First-principles data

| compound | space group | system | method | result |
|---|---|---|---|---|
| Pt4AuSn | P21/m | (001) surface, 13.8 Å film | r²SCAN+SOC | density of states within about 0.2 eV of the Fermi level 0.650 states/eV per atom |
| tetragonal RuZr₅ | P4/mmm | (110)-oriented surface, 4.6 Å film | EV93 | density of states within about 0.2 eV of the Fermi level 1.237 states/eV per atom |
| tetragonal WZr₂Ge₂ | P4/mbm | (100)-oriented surface, 10.2 Å film | r²SCAN+SOC | density of states within about 0.2 eV of the Fermi level 0.679 states/eV per atom |
| cubic In₂Sc₆N | Fm3̄m | (111)-oriented surface, 15.4 Å film | LDA | density of states within about 0.2 eV of the Fermi level 1.076 states/eV per atom |
| Ga2Sn2Bi | P4/mbm | - | MS1 | density of states within about 0.2 eV of the Fermi level 0.462 states/eV per atom |
| HfPt8 | I4/mmm | - | HSE06 | density of states within about 0.2 eV of the Fermi level 0.716 states/eV per atom |
| rhombohedral TcAg₂I₆ | R3̄ | free-standing 2D crystal, 1 layer | r2SCAN | density of states within about 0.2 eV of the Fermi level 1.323 states/eV per atom |
| tetragonal AgMgSr₆ | I4/mmm | - | PBEsol | density of states within about 0.2 eV of the Fermi level 1.009 states/eV per atom; shear modulus (Hill average) 10.65 GPa; Young's modulus (Hill average) 26.36 GPa; elastic constant C11 26.95 GPa; elastic constant C12 11.35 GPa; elastic constant C13 12.36 GPa |
| tetragonal AlGa₂ | P4/mmm | (001)-oriented surface, 6.1 Å film | PBEsol | density of states within about 0.2 eV of the Fermi level 0.427 states/eV per atom |
| WRhPt | Imm2 | (100) surface, 6.8 Å film | HSE06 | density of states within about 0.2 eV of the Fermi level 0.711 states/eV per atom |
| cubic RuNbTa₂ | Fm3̄m | (110)-oriented surface, 13.5 Å film | HISS+SOC | density of states within about 0.2 eV of the Fermi level 0.587 states/eV per atom |
| tetragonal MoTi₂Sb | P4/mmm | (110)-oriented surface, 9.6 Å film | PBEsol | density of states within about 0.2 eV of the Fermi level 0.894 states/eV per atom |